## TlFeSe2 [C2/m]
TPSS results
remark: not the ground state; doubtful
average DOS within approximately ±0.2 eV of the Fermi level: 0.656 states/eV per atom

## orthorhombic Ba2RhPdSn4 [Amm2, #38], at 6 GPa
LDA results
average DOS within approximately ±0.2 eV of the Fermi level: 0.424 states/eV per atom

## CuAl2-type dimolybdenum boride
LDA results
average DOS within approximately ±0.2 eV of the Fermi level: 0.716 states/eV per atom

## bcc elemental antimony, at 1 GPa
PBEsol+SOC results
average DOS within approximately ±0.2 eV of the Fermi level: 0.597 states/eV per atom
Fermi-surface average of v_F: 14.39 10⁵ m/s

## YScSe [P4/nmm], -0.8% biaxial strain in the (001) plane
r²SCAN results
average DOS within approximately ±0.2 eV of the Fermi level: 0.751 states/eV per atom
ΔE vs. the undeformed cell: 1.582 meV atom⁻¹
mean in-plane stress (negative in compression): -1.414 GPa

## tetragonal InGaAlP3 [I4mm, #107]
r²SCAN results
average DOS within approximately ±0.2 eV of the Fermi level: 0.257 states/eV per atom

## La2InO2 [I4/mmm], +0.8% biaxial strain in the (001) plane
LDA results
remark: doubtful: the average over energy may be far from the value at the Fermi level itself, and can even change the other way
average DOS within approximately ±0.2 eV of the Fermi level: 0.921 states/eV per atom

## trigonal RuAg2Cu3 [P3m1, #156]
TPSS results
average DOS within approximately ±0.2 eV of the Fermi level: 0.576 states/eV per atom
maximum local spin moment: 0.743 μB